compound	symmetry	method	volume-normalized absorption cross section of a small nanosphere in water (400–700 nm) [μm²/μm³]	volume-normalized absorption cross section of a small nanosphere in water (700–1350 nm) [μm²/μm³]
Sc3Zr3FeSb2	P-62m	r²SCAN	16	5.9
Ta3W4Mo2	P-3m1	r²SCAN	11	4.1
ScZrRu	Ima2	r²SCAN	13	4.6
Lu6Cu23	Fm-3m	r²SCAN	23	3.1
Y6ZnGa2	Immm	r²SCAN	22	5.9
Mn2RhZn	F-43m	r²SCAN	12	4.9
Mg4Ga3	P63/m	r²SCAN	4.7	1.3
ScNb3Sn2C2	P3m1	r²SCAN	14	5.6
Ba3NiSn4	Pmmn	r²SCAN	15	6.6
LaYAlSi	Amm2	r²SCAN	13	5.7
TaV2W2	R-3m	r²SCAN	12	4.2
ScAu5	P-62m	r²SCAN	16	7.5